Calculated properties

At the mBEEF level, MgCd2HgS4 [I-42m] (-1% biaxial strain in the (001) plane) shows a volume of 24.8 Å³ per atom.
According to r2SCAN, Ca2Y2AgAuTe6 [Amm2] (-1% biaxial strain in the (001) plane) has a volume of 29.3 Å³ per atom.
According to PBEsol, tetragonal Hf3SnO8 [I-42m] has a volume of 11.1 Å³ per atom.
According to SG4, rhombohedral YNbN2 [R-3m] has a volume of 11.9 Å³ per atom.